Computed values

DFT-r2SCAN predicts that Al on the Co site at the coincidence interface between CoAl(110) and Si-terminated 3C-SiC(111) (one antisite atom per 0.90 nm², 8:11 coincidence of surface cells, 12.4° rotation, SiC strained by 3.1% and -3.3%) (remark: not checked against measurements; an idealized interface, with no sites tried inside the SiC; the host has moments that may be an artifact; may not be fully relaxed; the interface was relaxed in a higher electronic state) has an E_seg at the most stable segregation site, relative to a substitutional site in bulk CoAl (negative if bound) of -1.11 eV.